Computed values

Ta$_{3}$Zr$_{2}$C$_{5}$ (R$\bar{3}$m), $\mathrm{O_{C}}$ (site 3 of 3), 20% O / r²SCAN / unit-cell edge length a: 3.219 angstrom / average of the 6 shortest interatomic distances from the doping site: 2.351 angstrom / relative variation of the volume per atom: 0.680 %
Sn$_{2}$Cu$_{2}$InYS$_{6}$ (C2) / optB88-vdW / average electron effective mass: 0.57 m_e
Tl$_{2}$MgSiSe$_{4}$ (I$\bar{4}$2m), $\mathrm{P_{Se}}$, 1 in 16 / PET-OMat-S+D3(BJ) (machine-learned potential) / substitution energy: 1.83 eV
ScLa$_{4}$ (I4/mmm) / r2SCAN+SOC / electronic density of states near the Fermi level (within about 0.2 eV): 1.409 states/eV per atom
Al$_{6}$GaN$_{3}$P$_{4}$ (R3m), $\mathrm{V_{Al}}^{×}$ (site 5 of 6), 42-atom cell / LDA (remark: doubtful) / net spin magnetisation per cell: 0.270 Bohr magnetons / highest spin magnetic moment among all atomic sites: 0.048 Bohr magnetons
Lu4Se3S (Pm-3m) / r²SCAN / unit-cell edge length a: 5.548 angstrom
Fe$_{2}$TiZr (P4/mmm), $\mathrm{V_{Zr}}^{×}$, 32-atom cell / r2SCAN+SOC (remark: doubtful: the average over energy may be far from the value at the Fermi level itself, and can even change the other way) / electronic density of states near the Fermi level (within about 0.4 eV): 0.489 states/eV per atom
ThLa$_{2}$CaN$_{4}$ (100) surface (I4/mmm), 7.7 Å film / r2SCAN+D4 / ionisation energy: 2.85 eV
Sn3Ge2Se10 (P-3m1), neutral Ge-on-Se antisite (site 5 of 5), 45-atom cell / rVV10 / electronic density of states near the Fermi level (within about 0.4 eV): 0.320 states/eV per atom
CdCu$_{2}$O$_{4}$ (I4$_{1}$/a), $\mathrm{In_{Cd}}$, 1 in 4 / r²SCAN / substitution energy: -1.61 eV
IrCaO$_{3}$ (110) surface (Cmcm), 9.0 Å film / r²SCAN (remark: doubtful: it includes the strain energy of another functional's geometry) / surface formation energy: 1.80 J/m^2
PtRh$_{2}$Ir (110) surface (P4/mmm), 5.7 Å film / HSEsol+SOC (remark: doubtful: it includes the strain energy of another functional's geometry) / surface formation energy: 2.94 J/m^2
BaCuGa3 (I4mm) / r2SCAN-L (remark: doubtful: it includes the strain energy of another functional's geometry) / ΔE$_{f}$: -0.39 eV atom⁻¹
Pt$_{4}$CoFe$_{3}$ (110) surface (P4/mmm), 7.6 Å film / HSE06 (remark: doubtful: the cells may be in different spin or electronic states, so their differences needn't come from the stated change) / electronic density of states near the Fermi level (within about 0.2 eV): 0.331 states/eV per atom / spin polarization near the Fermi level: -45.64 % / highest spin magnetic moment among all atomic sites: 3.655 Bohr magnetons
In5Al3PSb7 (Pm), neutral In vacancy (site 5 of 5), 32-atom cell, from the pure elements / HSE06 (remark: doubtful: it includes the strain energy of another functional's geometry) / defect formation energy: 3.01 eV
Ni$_{2}$PtW (I$\bar{4}$m2) / MVS / electronic density of states near the Fermi level (within about 0.4 eV): 0.630 states/eV per atom